First-principles data

* HfZr2N3 (space group P-3m1), +2.4% uniaxial strain along [11-20], other dimensions held: r²SCAN average DOS within approximately ±0.4 eV of the Fermi level 0.321 states/eV per atom, energy relative to the unstrained structure 9.359 meV per atom, applied uniaxial stress (σ > 0 for tension) 10.64 GPa
* AgOSbTe (space group P3m1): revPBE+D3(BJ) average DOS within approximately ±0.4 eV of the Fermi level 0.406 states/eV per atom
* NbS8W3 (space group P-6m2): r2SCAN+rVV10 average DOS within approximately ±0.4 eV of the Fermi level 0.180 states/eV per atom
* Nb3W3C2N4 (space group Cm), +2.25% biaxial strain in the (001) plane: PBE average DOS within approximately ±0.4 eV of the Fermi level 0.202 states/eV per atom, energy relative to the unstrained structure 21.20 meV per atom, mean biaxial stress (tension positive) 13.91 GPa
* Au2CuSn3 (space group P-3m1): PBEsol average DOS within approximately ±0.4 eV of the Fermi level 0.336 states/eV per atom
* ZrW5N6 (space group P-31m): r²SCAN average DOS within approximately ±0.4 eV of the Fermi level 0.414 states/eV per atom
* Mo2ReS8Ta (space group P2/m), at 4.5 GPa: r2SCAN+rVV10 average DOS within approximately ±0.4 eV of the Fermi level 0.481 states/eV per atom
* AsIMo (space group Pnma): PBE+D3(BJ) average DOS within approximately ±0.4 eV of the Fermi level 0.588 states/eV per atom
* Hf3N6TiZr2 (space group Cm), +1% uniaxial strain along [100]: PBE average DOS within approximately ±0.4 eV of the Fermi level 0.353 states/eV per atom, energy relative to the unstrained structure 1.439 meV per atom, applied uniaxial stress (σ > 0 for tension) 4.304 GPa
* CoNi2RuSi8 (space group P2/m), -3% biaxial strain in the (001) plane: LDA average DOS within approximately ±0.4 eV of the Fermi level 0.262 states/eV per atom, mean biaxial stress (tension positive) -9.496 GPa
* ordered Ge0.75Si1.25C (space group Pm), +2.4% biaxial strain in the (100) plane: LDA average DOS within approximately ±0.4 eV of the Fermi level 0.163 states/eV per atom
* MoO6Re (space group P4/nmm), -3% biaxial strain in the (001) plane: PBEsol (remark: doubtful) average DOS within approximately ±0.4 eV of the Fermi level 0.195 states/eV per atom
* CdPbS2 (space group P4/mmm): WC average DOS within approximately ±0.4 eV of the Fermi level 0.301 states/eV per atom
* ordered Ta5Ge1.5Si1.5 (space group Fmm2), +2.4% uniaxial strain along [100], other dimensions held: PBEsol average DOS within approximately ±0.4 eV of the Fermi level 0.389 states/eV per atom
* Mn3SnN (space group R-3m), +1.6% biaxial strain in the (0001) plane: r²SCAN average DOS within approximately ±0.4 eV of the Fermi level 0.419 states/eV per atom, maximum spin magnetic moment on a single atom 2.986 Bohr magnetons; vs expt.: unstrained Mn3SnN (T1 tetragonal (c/a > 1)): ordered moment = 3.5 μB (for Mn, Mn(III) site, approximate, preliminary data, neutron diffraction)
* MoN2Ti (space group P-6m2), P-6m2 order with 6% unlike pairs: LDA average DOS within approximately ±0.4 eV of the Fermi level 0.473 states/eV per atom
* lanthanum monogermanide (space group Cmcm): PBE average DOS within approximately ±0.4 eV of the Fermi level 0.869 states/eV per atom
* PdAu4Cu3Sn4 (space group C2/m), -3.6% uniaxial strain along [001], other dimensions held: PBE average DOS within approximately ±0.4 eV of the Fermi level 0.328 states/eV per atom
* MgCo6Ge3Si3 (space group P-6m2), at 3 GPa: optB88-vdW average DOS within approximately ±0.4 eV of the Fermi level 0.505 states/eV per atom
* Pt7NiGe2Si6 (space group Pm): PW91 average DOS within approximately ±0.4 eV of the Fermi level 0.263 states/eV per atom
* Ta2MoCo9 (space group R-3m), +1.6% uniaxial strain along [0001]: PBEsol average DOS within approximately ±0.4 eV of the Fermi level 1.006 states/eV per atom, energy relative to the unstrained structure 3.942 meV per atom, applied uniaxial stress (σ > 0 for tension) 7.024 GPa
* PVZr (space group Pnma), -1% biaxial strain in the (100) plane: r²SCAN average DOS within approximately ±0.4 eV of the Fermi level 0.452 states/eV per atom, energy relative to the unstrained structure 3.457 meV per atom, mean biaxial stress (tension positive) -3.503 GPa
* AlN3W2 (space group P3m1): rVV10+SOC average DOS within approximately ±0.4 eV of the Fermi level 0.541 states/eV per atom
* Co6Ge2MgSi4 (space group P3m1), +2% biaxial strain in the (0001) plane, other dimensions held: PBEsol average DOS within approximately ±0.4 eV of the Fermi level 0.524 states/eV per atom, energy relative to the unstrained structure 12.66 meV per atom, mean biaxial stress (tension positive) 8.164 GPa